crystal; symmetry; system; lab value; method; result
Li₄VCO₆; C2, monoclinic; -; -; MACE-MPA-0 (machine-learned potential); minimum optical phonon frequency ω_min at the Γ point (imaginary modes negative) 11.10 cm-1
TiSi₂O₆; C2, monoclinic; +2% biaxial strain in the (100) plane, other dimensions held; -; DFT-r2SCAN; "minimum optical phonon frequency ω_min at the Γ point (imaginary modes negative) 77.57 cm-1; ⟨ε∞⟩ 2.710; zero-frequency electronic refractive index (directional average) 1.646"
ZrTe2; P-3m1; +2% biaxial strain in the (0001) plane; -; PBE+D3(BJ); minimum optical phonon frequency ω_min at the Γ point (imaginary modes negative) 100.7 cm-1
ordered Sn₀.₅Si₀.₅S₂; P4̄m2, tetragonal; -; -; PBE+D3(BJ); "minimum optical phonon frequency ω_min at the Γ point (imaginary modes negative) 42.13 cm-1; ⟨ε∞⟩ 5.953; zero-frequency electronic refractive index (directional average) 2.440"
NaLi2CuHfSe4; P-42m; -; -; PET-OMat-S (machine-learned potential); minimum optical phonon frequency ω_min at the Γ point (imaginary modes negative) 61.64 cm-1
CoAl3; Pm-3m; +3% uniaxial strain along [111]; -; MEAM (force field); minimum optical phonon frequency ω_min at the Γ point (imaginary modes negative) 164.6 cm-1
hexagonal lanthanum sesquioxide; P3̄m1, trigonal; -2.4% biaxial strain in the (0001) plane; -; DFT-PBE; minimum optical phonon frequency ω_min at the Γ point (imaginary modes negative) 98.40 cm-1
CuBr2; -; sheet; -; PET-OMat-S (machine-learned potential); minimum optical phonon frequency ω_min at the Γ point (imaginary modes negative) 40.98 cm-1
wurtzite AlN; P63mc; +1.5% biaxial strain in the (0001) plane, other dimensions held; "unstrained AlN (P63mc): electronic permittivity = 4.6; unstrained AlN (wurtzite, P63mc): refractive index = 2.15 (300 K, infrared)"; DFT-r2SCAN; "minimum optical phonon frequency ω_min at the Γ point (imaginary modes negative) 252.8 cm-1; ⟨ε∞⟩ 4.250; zero-frequency electronic refractive index (directional average) 2.062; birefringence (ne − no) 0.040"
Ba3Pb3V4S16; C2/m; -; -; PET-OMat-S (machine-learned potential); minimum optical phonon frequency ω_min at the Γ point (imaginary modes negative) -52.41 cm-1
SiGe; Pmma; -3% biaxial strain in the (010) plane, other dimensions held; -; rSCAN; minimum optical phonon frequency ω_min at the Γ point (imaginary modes negative) 98.19 cm-1
Ir₂PtNiSi₄; Pm, monoclinic; -; -; PET-OMat-S (machine-learned potential); minimum optical phonon frequency ω_min at the Γ point (imaginary modes negative) 82.34 cm-1
yttrium orthotantalate; Cmmm, orthorhombic; on the lattice of ScTaO4; -; DFT-PBE; "minimum optical phonon frequency ω_min at the Γ point (imaginary modes negative) -116.6 cm-1; ⟨ε∞⟩ 4.850; zero-frequency electronic refractive index (directional average) 2.202"
ordered PbS₀.₄Se₀.₂Te₀.₄; R3m, rhombohedral; -; -; MACE-MPA-0 (machine-learned potential); minimum optical phonon frequency ω_min at the Γ point (imaginary modes negative) 23.71 cm-1
Mg₃SSeTe; P3m1, trigonal; -; -; PET-OMat-S+D3(BJ) (machine-learned potential); minimum optical phonon frequency ω_min at the Γ point (imaginary modes negative) 23.10 cm-1
ordered Mg₀.₅Cd₀.₂₅Zn₀.₂₅Se; P4mm, tetragonal; -; -; MACE-MPA-0 (machine-learned potential); minimum optical phonon frequency ω_min at the Γ point (imaginary modes negative) -47.86 cm-1
D022 titanium trialuminide; -; at 1.5 GPa; -; PET-OMAD-S (machine-learned potential); minimum optical phonon frequency ω_min at the Γ point (imaginary modes negative) 205.3 cm-1
Ba₂ZrSnO₆; P4/mmm, tetragonal; -; -; SevenNet-0 (machine-learned potential); minimum optical phonon frequency ω_min at the Γ point (imaginary modes negative) 77.11 cm-1
GaS; R3m; -; -; PBE+D3(BJ); minimum optical phonon frequency ω_min at the Γ point (imaginary modes negative) 71.57 cm-1
PbSnSTe; R3m; at 2 GPa; -; DFT-PBE; minimum optical phonon frequency ω_min at the Γ point (imaginary modes negative) 35.84 cm-1
ordered GaP₀.₂₅As₀.₂₅Sb₀.₅; I4̄, tetragonal; -; -; DFT-r2SCAN; minimum optical phonon frequency ω_min at the Γ point (imaginary modes negative) 70.27 cm-1
rock-salt TiN; Fm-3m; +1% uniaxial strain along [110]; -; DFT-PBEsol; minimum optical phonon frequency ω_min at the Γ point (imaginary modes negative) 523.1 cm-1
Li₂AgAl; F4̄3m, cubic; on the lattice of Li2AgSn; -; DFT-PBEsol; minimum optical phonon frequency ω_min at the Γ point (imaginary modes negative) 138.1 cm-1
ordered Al₀.₆Ga₀.₄P₀.₈As₀.₂; R3m, rhombohedral; -; -; PET-MAD-S 1.6 (machine-learned potential); minimum optical phonon frequency ω_min at the Γ point (imaginary modes negative) 53.44 cm-1